First-principles data

## InPt₂Pd₈ (C2/m)
r²SCAN results
average Bader volume of Pd: 15.1 Å³
average Bader volume of Pt: 16.8 Å³
average Bader volume of In: 14.0 Å³

## Tl2MnSnTe4 (I-42m)
r²SCAN+rVV10 results
average Bader volume of Tl: 29.2 Å³
average Bader volume of Mn: 16.4 Å³
average Bader volume of Sn: 23.5 Å³
average Bader volume of Te: 39.6 Å³

## Al₂Zn₂Ag (R3̄m)
r²SCAN results
average Bader volume of Ag: 17.1 Å³
average Bader volume of Zn: 15.5 Å³
average Bader volume of Al: 14.9 Å³

## SrAgTe2S4 (I-42m)
r²SCAN results
average Bader volume of Ag: 19.9 Å³
average Bader volume of Sr: 19.4 Å³
average Bader volume of Te: 26.3 Å³
average Bader volume of S: 25.7 Å³

## Fe5Al3B2 (P4/mbm)
r²SCAN results
average Bader volume of Fe: 13.7 Å³
average Bader volume of Al: 6.5 Å³
average Bader volume of B: 9.7 Å³

## PdW₄V₅ (P4/mmm)
r²SCAN results
average Bader volume of V: 10.2 Å³
average Bader volume of W: 18.7 Å³
average Bader volume of Pd: 18.8 Å³

## TaTl₂RbCl₈ (P2/m)
r²SCAN+rVV10 results
average Bader volume of Rb: 29.4 Å³
average Bader volume of Tl: 32.7 Å³
average Bader volume of Ta: 10.8 Å³
average Bader volume of Cl: 31.8 Å³

## BiGa₂Sr (P2₁/m)
r²SCAN+rVV10 results
average Bader volume of Sr: 20.4 Å³
average Bader volume of Ga: 22.1 Å³
average Bader volume of Bi: 41.3 Å³

## Li₂Co(CO₃)₂·4H₂O (C2/c)
r²SCAN+U+rVV10 results
average Bader volume of Li: 3.1 Å³
average Bader volume of Co: 10.0 Å³
average Bader volume of H: 1.6 Å³
average Bader volume of C: 3.2 Å³
average Bader volume of O: 15.3 Å³

## AlZn₄Mg (Immm)
r²SCAN results
average Bader volume of Mg: 6.2 Å³
average Bader volume of Zn: 19.0 Å³
average Bader volume of Al: 14.3 Å³

## CrCa₃N₄ (Pnma)
r²SCAN results
average Bader volume of Ca: 12.3 Å³
average Bader volume of Cr: 7.5 Å³
average Bader volume of N: 16.0 Å³

## HfTaC2 (P4/mmm)
r²SCAN results
average Bader volume of Hf: 10.5 Å³
average Bader volume of Ta: 11.2 Å³
average Bader volume of C: 12.5 Å³